At the PBEsol level, ZrNiZnAl (P-3m1) (in the unit cell of ZrNiAuAl) shows a basal-plane resistivity due to electron-phonon scattering at 300 K of 80.45 μΩ-cm, a c-axis ρe-ph at 300 K of 78.60 μΩ-cm, an electron-phonon coupling constant λ of 0.466 and an electronic mean free path at T = 300 K of 4.101 nm.

At the r2SCAN level, SrPtSb (P-6m2) (remark: doubtful: two programs disagree under PBEsol) shows a basal-plane resistivity due to electron-phonon scattering at 300 K of 18.66 μΩ-cm, a c-axis ρe-ph at 300 K of 106.1 μΩ-cm and an electron-phonon coupling constant λ of 0.529.

Measurements on AuSn2 (Pbca) find a resistivity of 33.3 μΩ cm (298 K). At the PBEsol level, AuSn2 (R-3m) shows a basal-plane resistivity due to electron-phonon scattering at 300 K of 14.51 μΩ-cm, a c-axis ρe-ph at 300 K of 18.68 μΩ-cm, an electron-phonon coupling constant λ of 0.708 and an electronic mean free path at T = 300 K of 6.840 nm.

According to PBEsol, NiAl2 (P-62m) (in the unit cell of IrAl2) has a basal-plane resistivity due to electron-phonon scattering at 300 K of 22.09 μΩ-cm, a c-axis ρe-ph at 300 K of 25.70 μΩ-cm, an electron-phonon coupling constant λ of 0.497 and an electronic mean free path at T = 300 K of 7.276 nm.

At the r2SCAN level, CaPd2PGe (I4mm) shows a basal-plane resistivity due to electron-phonon scattering at 300 K of 41.32 μΩ-cm, a c-axis ρe-ph at 300 K of 18.19 μΩ-cm, an electron-phonon coupling constant λ of 0.533 and an electronic mean free path at T = 300 K of 5.220 nm.

According to r2SCAN, Lu3AsS2 (P-3m1) has a basal-plane resistivity due to electron-phonon scattering at 300 K of 25.63 μΩ-cm, a c-axis ρe-ph at 300 K of 27.33 μΩ-cm, an electron-phonon coupling constant λ of 0.530 and an electronic mean free path at T = 300 K of 5.914 nm.

At the r2SCAN level, HfRuRh2B (P4/mmm) shows a basal-plane resistivity due to electron-phonon scattering at 300 K of 49.40 μΩ-cm, a c-axis ρe-ph at 300 K of 25.86 μΩ-cm, an electron-phonon coupling constant λ of 0.495 and an electronic mean free path at T = 300 K of 4.691 nm.

At the PBEsol level, Hf3CN2 (P-62m) (in the unit cell of Nb3CN2) shows a basal-plane resistivity due to electron-phonon scattering at 300 K of 48.15 μΩ-cm, a c-axis ρe-ph at 300 K of 29.55 μΩ-cm, an electron-phonon coupling constant λ of 0.902 and an electronic mean free path at T = 300 K of 2.337 nm.